Calculated properties

r²SCAN predicts that manganese scandium oxide (Mn$_2$ScO$_6$) (P-31m) has a net magnetic moment of 0.6 μB per atom.

r²SCAN+rVV10 predicts that lead orthogermanate (Pb$_2$GeO$_4$) (P4$_2$/mbc) has a net magnetic moment of 0.0 μB per atom.

r²SCAN gives Zr3Al3C5 (P63/mmc) a net magnetic moment of 0.0 μB per atom.

r²SCAN predicts that Pu2Al3Ge (R-3m) has a net magnetic moment of 0.0 μB per atom.

r²SCAN predicts that barium selenite (BaSeO$_3$) (P2$_1$/m) has a net magnetic moment of 0.0 μB per atom.

r²SCAN predicts that Ca2TiIrO6 (P21/c) has a net magnetic moment of 0.1 μB per atom.

r²SCAN+rVV10 gives barium aluminum phosphide (Ba$_3$AlP$_3$) (Cmce) a net magnetic moment of 0.0 μB per atom.

HSE06 predicts that calcium indium oxide (CaIn$_2$O$_4$) (Pnma) has a net magnetic moment of 0.0 μB per atom.

r²SCANh gives Ba2FeNbO6 (Fm-3m) a net magnetic moment of 0.0 μB per atom.

r²SCAN+rVV10 gives CaCrO4 (I41/amd) a net magnetic moment of 0.0 μB per atom.

r²SCAN predicts that sodium tungsten oxide (NaW$_2$O$_6$) (Fm-3m) has a net magnetic moment of 0.0 μB per atom.

r²SCAN0 gives RuPt7Pd8F48 (R-3) (remark: the magnetic order is undecided) a net magnetic moment of 0.3 μB per atom.

HSE06 predicts that CrGeSbO$_6$ (P4$_2$nm) has a net magnetic moment of 0.0 μB per atom.

r²SCAN+rVV10 gives rock-salt silver monofluoride a net magnetic moment of 0.0 μB per atom.

r²SCAN+U+rVV10 predicts that Co2P2O7 (P21/c) has a net magnetic moment of 0.0 μB per atom.

r²SCAN+rVV10 predicts that CrHoO$_4$Br (C2/m) (remark: 4f moments left out) has a net magnetic moment of 0.0 μB per atom.